First-principles data

Ga7AlAs8 (Cm), -2% biaxial strain in the (100) plane by DFT-PBE -> longest center-to-vertex distance in the Ga coordination polyhedron 2.494 Å, ε$_⊥$ (normal to the (100) plane) 0.950 %
monoclinic Ga$_3$PAs$_2$ (Cm, no. 8), under uniaxial strain of +1.2% in the [001] direction by DFT-PBE -> longest center-to-vertex distance in the Ga coordination polyhedron 2.505 Å, ⟨ε$_⊥$⟩ -0.303 %
Na9Ga4 (Cmcm) by DFT-r2SCAN -> longest center-to-vertex distance in the Ga coordination polyhedron 2.471 Å
monoclinic InGa$_2$Al$_2$Sb$_5$ (Cm, no. 8), +1.6% (010) biaxial strain by DFT-PBE -> longest center-to-vertex distance in the Ga coordination polyhedron 2.744 Å, ε$_⊥$ (normal to the (010) plane) -0.840 %